Computed values

trigonal Sc5NiN6 (space group P-3m1) / AM05 / net moment: 0.08 μB/atom
NiFeAlO4 (space group Imma) / r²SCAN / net moment: 0.43 μB/atom; vs experimental value: NiFeAlO4 (Fd-3m): saturation moment per atom = 0.0814 μB (slowly cooled from 1400 C)
tetragonal NaCrN2 (space group I-42d), (001)-plane biaxial strain: -0.8% / AM05 / net moment: 0.18 μB/atom
orthorhombic TiCrSn (space group Pnma) / GGA-PBE / net moment: 0.06 μB/atom
tetragonal CeTi2Ge2Sb (space group P4mm) / GGA-PBE / net moment: 0.16 μB/atom
LiFeCl4 (space group Cmmm) / GGA-PBE (remark: not the ground state) / net moment: 0.83 μB/atom
rhombohedral Mn2Ni4InSb (space group R-3m), (0001) biaxial strain, ε∥ = +1%, ε⊥ = 0 / GGA-PBE / net moment: 1.05 μB/atom
tetragonal gadolinium oxybromide (space group P4/nmm), (001) biaxial strain, ε∥ = -3%, ε⊥ = 0 / LDA / net moment: 2.33 μB/atom
orthorhombic Mg4Cr2O7 (space group Cmce) / r²SCAN / net moment: 0.00 μB/atom
orthorhombic Ta3Mn3Sb2 (space group Pmm2), (010)-plane biaxial strain: +2.4% / r²SCAN / net moment: 1.08 μB/atom
spinel CoFe2O4 (space group Fd-3m) / optB88-vdW / net moment: 0.68 μB/atom; vs experimental value: saturation moment per atom = 0.529 μB (spinel)
tetragonal Hf2Co2Ga (space group P4/mbm) / GGA-PBE / net moment: 0.00 μB/atom
orthorhombic HfZrVN3 (space group Imm2), (001)-plane biaxial strain: +2% / GGA-PBEsol / net moment: 0.22 μB/atom
Fe5Co4Pt (space group P4/mmm) / GGA-PBEsol / net moment: 2.09 μB/atom
orthorhombic VNbO4 (space group Cmmm) / GGA-PBEsol / net moment: 0.30 μB/atom
rhombohedral ScYTi2O6 (space group R32), external pressure of 4.5 GPa / GGA-PBEsol / net moment: 0.18 μB/atom
cubic iron(III) chloride (space group Pm-3m), external pressure of 6 GPa / GGA-PBEsol / net moment: 0.00 μB/atom
rhombohedral NiZnTi2O6 (space group R3) / PBE+U / net moment: 0.20 μB/atom
BaCr2B2O7 (space group C2) / PBE+U / net moment: 0.00 μB/atom
trigonal LaEuO3 (space group P3m1) / LDA / net moment: 1.20 μB/atom
tetragonal Mg2VF8 (space group I-42m) / r²SCAN / net moment: 0.09 μB/atom
CrCoAs (space group P-62m) / LDA (remark: not the ground state) / net moment: 0.95 μB/atom
orthorhombic CoAg (space group Cmmm) / GGA-PBEsol / net moment: 0.84 μB/atom
C15 ZrMn2 / revPBE / net moment: 0.51 μB/atom
cubic Sr2TiReO6 (space group Fm-3m) / GGA-PBE / net moment: 0.00 μB/atom
tetragonal Co2NiAl (space group I4/mmm), shear strain of +1.5% between the [100] and [001] directions / GGA-PBEsol / net moment: 0.69 μB/atom
TaV2MoO6 (space group R3), +1% uniaxial strain along [0001] / r²SCAN (remark: doubtful) / net moment: 0.30 μB/atom
tetragonal La2RuAlO6 (space group P4/mmm) / RPBE / net moment: 0.07 μB/atom
trigonal SrMn2P2 (space group P-3m1) / GGA-PBEsol / net moment: 0.71 μB/atom
VO (space group I4/mmm), +5.4% shear strain between [110] and [001] / LDA / net moment: 0.00 μB/atom
Li2FeO3 (space group Cmc21), +1% biaxial strain in the (100) plane / r²SCAN / net moment: 0.00 μB/atom
rhombohedral Mn6AgGe4 (space group R-3m) / GGA-PBE / net moment: 1.32 μB/atom